{"compound": "regular near-interface Ge-Ge bond in a nitrided-GeO2/Ge(001) stack", "system": "1.1 Å into the Ge from interface 2, at a site bonded to 3 Ge + 1 N", "method": "hybrid DFT (HSE06)", "remark": "one site in one model; its rebonding leaves an atom further out short of a bond", "total spin moment in charge state +1 [Bohr magnetons]": 1, "shortest distance across the site, Ge-Ge (charge state +1) [Å]": 4.22, "max. Hirshfeld spin per atom (Ge, q = +1) [Bohr magnetons]": 0.38}
{"compound": "O vacancy near the interface of orthorhombic HfO2(100) on amorphous SiO2", "system": "at a depth of 0.4 Å inside the orthorhombic HfO2, measured from interface 2, with 2 Hf nearest neighbours", "method": "hybrid DFT (HSE06)", "remark": "one site in one model", "total spin moment in charge state -1 [Bohr magnetons]": 1, "closest Hf–Hf distance across the vacancy at charge -1 [angstrom]": 3.01, "max. Hirshfeld spin per atom (Hf, q = -1) [Bohr magnetons]": 0.35}
{"compound": "one He atom on free-standing graphene with a trivacancy", "system": "in its physisorption well", "method": "HSE06-D3(BJ) on r2SCAN+rVV10 geometries", "total spin magnetic moment [Bohr magnetons]": 1}
{"compound": "interstitial O near the interface of HfO2 on GaN(0001)", "system": "1.0 Å into the amorphous HfO2 from interface 1, the Ga face, (0001), of GaN against HfO2, bonded to 2 Ga + 1 N at charge +2, bonded to 1 Ga + 2 Hf at charge -2", "method": "hybrid DFT (HSE06)", "remark": "one site in one model; the defect moves or rebonds away from this site", "total spin moment in charge state 0 [Bohr magnetons]": 0.00, "d_min of the O atom (bond to Ga, q = 0) [angstrom]": 1.871, "partial charge of the oxygen atom from intrinsic atomic orbitals, charge state 0 [e]": -0.77}
{"compound": "Ge dangling bond (backed by two Si and one Ge) with P in place of the Ge near the interface of SiO2 on relaxed Si0.5Ge0.5(001)", "system": "z = 0.5 Å into Si0.5Ge0.5, with z = 0 at interface 2", "method": "hybrid DFT (HSE06)", "remark": "one site in one model", "total spin moment in charge state 0 [Bohr magnetons]": 0.00, "d_min of the P atom (bond to Si, q = 0) [angstrom]": 2.237, "partial charge of the phosphorus atom from intrinsic atomic orbitals, charge state 0 [e]": -0.26}
{"compound": "H-decorated As vacancy near the Al2O3 interface on the Ga-terminated GaAs(001) surface", "system": "depth 1.7 Å in GaAs from interface 1, upper cation-terminated GaAs(001)/Al2O3 interface", "method": "hybrid DFT (HSE06)", "remark": "one site in one model; the passivant doesn't stay bonded at the defect; its depth differs with its charge", "total spin moment in charge state +3 [Bohr magnetons]": 1, "d_min of the H atom (bond to O, q = +3) [angstrom]": 0.971, "partial charge of the hydrogen atom from intrinsic atomic orbitals, charge state +3 [e]": 0.41, "max. Hirshfeld spin per atom (Ga, q = +3) [Bohr magnetons]": 0.46}
{"compound": "missing O atom near the interface of an Al2SiO5 film on GaN(0001)", "system": "depth 3.3 Å in a-Al2SiO5 from interface 2 (N-face GaN (000-1) against Al2SiO5), site coordinated by 1 Al and 1 Si", "method": "hybrid DFT (HSE06)", "remark": "one site in one model", "total spin moment in charge state +2 [Bohr magnetons]": 0.00, "closest Al–Al distance across the vacancy at charge +2 [angstrom]": 3.31}
{"compound": "C on Si's site near the interface of nitrided SiO2 on the polar faces of 4H-SiC", "system": "1.1 Å into the 4H-SiC from interface 2, the C face, (000-1), of 4H-SiC against nitrided SiO2, at a site bonded to 2 C + 2 N", "method": "hybrid DFT (HSE06)", "remark": "one site in one model; its rebonding leaves an atom further out short of a bond", "total spin moment in charge state +2 [Bohr magnetons]": 0.00, "d_min of the C atom (bond to N, q = +2) [angstrom]": 1.250, "partial charge of the carbon atom from intrinsic atomic orbitals, charge state +2 [e]": 0.22}
{"compound": "Sn_In with added F near the a-HfO2/a-In2O3 interface", "system": "within non-crystalline In2O3, 3.0 Å from interface no. 1", "method": "hybrid DFT (HSE06)", "remark": "one site in one model", "total spin moment in charge state 0 [Bohr magnetons]": 0.00}
{"compound": "near-interface N_O in an a-Al2O3/a-InGaZn4O7 stack", "system": "a-InGaZn4O7 side, 2.2 Å from interface 1, site with 4 Zn nearest neighbors", "method": "hybrid DFT (HSE06)", "remark": "one site in one model", "total spin moment in charge state +3 [Bohr magnetons]": 2, "d_min of the N atom (bond to O, q = +3) [angstrom]": 1.222, "partial charge of the nitrogen atom from intrinsic atomic orbitals, charge state +3 [e]": -0.42, "max. Hirshfeld spin per atom (N, q = +3) [Bohr magnetons]": 0.92}
{"compound": "Fe on Ga's site with added H near the interface of SiO2 on the polar faces of GaN", "system": "3.2 Å into the GaN from interface 1, the Ga face, (0001), of GaN against SiO2", "method": "hybrid DFT (HSE06)", "remark": "one site in one model; its depth differs with its charge", "total spin moment in charge state 0 [Bohr magnetons]": 4, "max. Hirshfeld spin per atom (Fe, q = 0) [Bohr magnetons]": 3.54}
{"compound": "•N≡Ga3 dangling bond with an added F, near the interface of SiO2 on polar-face Al0.25Ga0.75N", "system": "N-face Al0.25Ga0.75N(000-1)/SiO2, interface no. 2, 1.1 Å on the Al0.25Ga0.75N side", "method": "hybrid DFT (HSE06)", "remark": "one site in one model; the passivant doesn't stay bonded at the defect; the defect moves or rebonds away from this site", "total spin moment in charge state -1 [Bohr magnetons]": 1, "d_min of the F atom (bond to Ga, q = -1) [angstrom]": 1.884, "partial charge of the fluorine atom from intrinsic atomic orbitals, charge state -1 [e]": -0.50, "max. Hirshfeld spin per atom (N, q = -1) [Bohr magnetons]": 0.73}